First-principles data

formula; symmetry; case; theory; remark; formation energy [eV]
WMo5Al2; P-4m2; neutral W vacancy, 32-atom cell, from the pure elements; r2SCAN; -; 3.43
K2SiAs2; Ibam; neutral H_i, relative to the pure elements, supercell of 30 atoms; r2SCAN+D3(BJ); doubtful: it includes the strain energy of another functional's geometry; 1.42
InMn4Nb; F-43m; neutral V_Nb, relative to the pure elements, supercell of 24 atoms; HSE06; doubtful: it includes the strain energy of another functional's geometry; 2.58
Zr3N2; Immm; neutral V_Zr (site 1 of 2), 35-atom supercell, Zr-rich conditions; r2SCAN; -; 3.75
Ga4Zn4Y3; C2/m; neutral V_Zn, relative to the pure elements, supercell of 33 atoms; MACE-MPA-0 (machine-learned potential); -; 1.00
Ge2Si; P21; neutral V_Si (site 1 of 2), 24-atom supercell, Si-rich conditions; PET-OMat-S (machine-learned potential); -; 1.74
In5AsSb4; Cm; neutral In_Sb (site 2 of 4), relative to the pure elements, supercell of 30 atoms; LDA; doubtful: it includes the strain energy of another functional's geometry; 1.30
Pt2Ta2ZrSe10; P-3m1; neutral V_Se (site 5 of 5), relative to the pure elements, supercell of 45 atoms; r2SCAN+D3(BJ); -; 2.06